{"formula": "Cs₂PtI₆", "sg": "Fm-3m, No. 225", "xc": "PET-MAD-S 1.6 (machine-learned potential)", "bulk modulus [GPa]": 9}
{"formula": "Na₃VSe₄", "sg": "I-43m, No. 217", "xc": "DFT (PBEsol)", "bulk modulus [GPa]": 24}
{"formula": "Al₄AsP₃", "sg": "P-43m, No. 215", "xc": "DFT (PBEsol)", "bulk modulus [GPa]": 83}
{"formula": "elpasolite K₂NaInF₆", "xc": "PET-OMAD-S (machine-learned potential)", "bulk modulus [GPa]": 41}
{"formula": "KNbS₂", "sg": "P6₃/mmc, No. 194", "xc": "DFT (PBEsol)", "bulk modulus [GPa]": 78}
{"formula": "TaMoC₂", "sg": "P-3m1, No. 164", "xc": "DFT (PBEsol)", "bulk modulus [GPa]": 335}
{"formula": "Li3Sb", "sg": "Fm-3m", "case": "-0.75% uniaxial strain along [111]", "xc": "DFT (PBEsol)", "bulk modulus [GPa]": 35}
{"formula": "C15 LaNi₂", "xc": "DFT-LDA", "bulk modulus [GPa]": 130}
{"formula": "Mo₃Ag", "sg": "Pm-3m, No. 221", "xc": "MACE-MPA-0 (machine-learned potential)", "bulk modulus [GPa]": 241}
{"formula": "rock-salt ScP", "sg": "Fm-3m, No. 225", "xc": "DFT (PBEsol)", "bulk modulus [GPa]": 105}
{"formula": "ZnSiN2", "sg": "R-3m", "case": "-0.8% biaxial strain in the (0001) plane", "xc": "DFT (PBEsol)", "bulk modulus [GPa]": 267}
{"formula": "wurtzite InN", "sg": "P6₃mc, No. 186", "case": "+3% (0001) biaxial strain", "xc": "DFT (PBEsol)", "bulk modulus [GPa]": 113, "lab value": "unstrained InN (wurtzite, P63mc): bulk modulus 126 GPa"}
{"formula": "PtHg₂", "sg": "P4/mmm, No. 123", "xc": "DFT (PBEsol)", "bulk modulus [GPa]": 106}
{"formula": "face-centered cubic Zr", "xc": "DFT (PBEsol)", "bulk modulus [GPa]": 96, "lab value": "Zr (P63/mmc): bulk modulus 89.24 GPa (298 K)"}
{"formula": "YAu₂", "sg": "I4/mmm, No. 139", "xc": "DFT (PBEsol)", "bulk modulus [GPa]": 115}
{"formula": "LiH", "sg": "Fm-3m", "xc": "PET-OMAD-S (machine-learned potential)", "bulk modulus [GPa]": 37, "lab value": "bulk modulus 35.7 GPa (NaCl structure)"}
{"formula": "Tl₂Bi₂TeSe₃", "sg": "Cm, No. 8", "xc": "DFT (PBEsol)", "bulk modulus [GPa]": 39}
{"formula": "B2 VRu", "xc": "DFT (PBEsol)", "bulk modulus [GPa]": 277}
{"formula": "fcc Ag", "xc": "PET-OMAD-S (machine-learned potential)", "bulk modulus [GPa]": 112, "lab value": "bulk modulus 100 GPa (fcc, commercial purity)"}
{"formula": "AlB2-type TiB₂", "sg": "P6/mmm, No. 191", "case": "at 7.5 GPa", "xc": "DFT (PBEsol)", "bulk modulus [GPa]": 294, "lab value": "TiB2 (P6/mmm) at ambient pressure: bulk modulus 246 GPa (ceramic, average over several tests, plate impact tests)"}
{"formula": "CsCl-type MgRh", "sg": "Pm-3m", "xc": "PET-OMAD-S (machine-learned potential)", "bulk modulus [GPa]": 122}
{"formula": "MgCd₂Te₃", "sg": "I-4m2, No. 119", "xc": "PET-OMAD-S (machine-learned potential)", "bulk modulus [GPa]": 38}
{"formula": "InGaN₂", "sg": "R-3m, No. 166", "case": "-3% (0001) biaxial strain", "xc": "DFT (PBEsol)", "bulk modulus [GPa]": 246}
{"formula": "L12 NbRh₃", "xc": "DFT (PBEsol)", "bulk modulus [GPa]": 283}
{"formula": "TaMo₂", "sg": "I4/mmm, No. 139", "xc": "DFT (PBEsol)", "bulk modulus [GPa]": 260}
{"formula": "Sc₃Rh₂Au", "sg": "P-3m1, No. 164", "xc": "DFT (PBEsol)", "bulk modulus [GPa]": 138}
{"formula": "YTiSn", "sg": "P4/nmm", "xc": "r2SCAN meta-GGA", "bulk modulus [GPa]": 81}
{"formula": "antiperovskite Sc3InC", "sg": "Pm-3m", "xc": "DFT (PBEsol)", "bulk modulus [GPa]": 106}
{"formula": "PdBe", "sg": "Pm-3m, No. 221", "case": "at the lattice parameters of PdCu", "xc": "DFT (PBE)", "bulk modulus [GPa]": 65}
{"formula": "LaYRu4Si4", "sg": "Cmmm", "xc": "DFT (PBEsol)", "bulk modulus [GPa]": 151}
{"formula": "AlIn₃Sb₄", "sg": "P-43m, No. 215", "xc": "PET-OMAD-S (machine-learned potential)", "bulk modulus [GPa]": 42}
{"formula": "Ni3Cu3Sn2", "sg": "P-6m2", "xc": "MACE-MPA-0 (machine-learned potential)", "bulk modulus [GPa]": 129}